Simulation summary

PW91 run on Tl4Au6S5 in P31m (remark: doubtful) finished: hole mass (harmonic mean over directions) = 2.083 m_e